Computed values

ωB97X-D3(BJ) predicts that gaseous butyrolactone⁺ (doublet, cation of: γ-butyrolactone) has a least positive Hirshfeld charge on one O atom of -0.02 e, a most positive Hirshfeld charge on one O atom of 0.10 e, a Hirshfeld charge on the C atom that bears no H of 0.29 e, a least positive Hirshfeld charge on one CH2 group of 0.15 e, a most positive Hirshfeld charge on one CH2 group of 0.27 e and a lowest Hirshfeld spin population on one O atom of 0.03.

ωB97X-D3(BJ) predicts that gaseous mmp⁺ (singlet, rearranged, cation of: 1-methoxy-2-methyl-2-propoxyl radical) has a least positive Hirshfeld charge on one O atom of -0.13 e and a most positive Hirshfeld charge on one O atom of -0.04 e.

ωB97X-D3(BJ) predicts that gaseous O3⁺ (doublet, much stretched, cation of: ozone) (remark: DFT may falsely share the charge between the ion's pieces) has a least positive Hirshfeld charge on one O atom of 0.30 e, a most positive Hirshfeld charge on one O atom of 0.37 e, a lowest Hirshfeld spin population on one O atom of -0.79 and a highest Hirshfeld spin population on one O atom of 2.3.